Calculations on La$_4$Cu$_3$Au (space group Pmm2) with r²SCAN yield a density of states at the Fermi energy including spin-orbit interaction of 0.74 per eV per atom.